DFT results

Crystal; Symmetry; System; Functional; Remark; Result; experiment
WMo3Se4Te4; Cm; sheet, 1 layer; HSEsol; -; computed band gap Eg 1.91 eV; -
Au2Ag3; I4/mmm, tetragonal; zinc substituting for silver (next to 4 Ag and 8 Au), 1 in 15; DFT (r2SCAN); -; D(E) averaged from about 0.4 eV below to about 0.4 eV above EF 0.241 states/eV per atom; -
CuCNS; P6_3mc, hexagonal; rhenium substituting for copper, 1 in 8; DFT (PBEsol); -; substitution energy 3.86 eV; -
Cs4AuBr3; Cmmm, orthorhombic; neutral missing gold atom, 32-atom cell, from the pure elements; SevenNet-0 (machine-learned potential); -; formation energy E_f -0.76 eV; -
ZrVS4; Pc; -; hybrid DFT (HSE06); doubtful: it includes the strain energy of another functional's geometry; formation enthalpy -1.25 eV per atom; -
NbW2S3TeSe2; Cm; -; vdW-DF; doubtful: it includes the strain energy of another functional's geometry; NbW2S3Te3–NbW2S3Se3 mixing energy (Cm endmembers as reference) 3.085 meV atom⁻¹; -
NiCu5; Amm2, orthorhombic; neutral copper-on-nickel antisite defect, 36-atom cell, Ni-rich; r2SCAN+rVV10; -; formation energy E_f -0.18 eV; -
RbNpCuS3; Cmcm, orthorhombic; -; DFT (PBEsol); -; magnetic moment 0.50 Bohr magnetons per atom; -
strontium zirconate (SrZrO3); C2/c, monoclinic; (001)-oriented surface, 11.1 Å film; optB86b-vdW; -; computed direct gap Eg,dir 3.349 eV; -
stannite copper cadmium tin selenide; -; -; rev-vdW-DF2; -; "computed largest Eg near the Fermi energy 0.426 eV; computed energy gap between occupied and unoccupied states 0.000 eV"; band gap = 0.96 eV (tetragonal)
pyrochlore lanthanum stannate; -; iron substituting for tin, 1 in 8; DFT (r2SCAN); -; substitution energy 2.37 eV; -
NbCrP; P31m, trigonal; arsenic substituting for phosphorus (next to 6 Cr and 3 Nb), 1 in 9; HSEsol; doubtful: a missing or small moment may come from starting with too little spin, or none; "net spin magnetization integrated over the cell 0.000 μB; max. atomic spin moment ms 0.001 μB"; -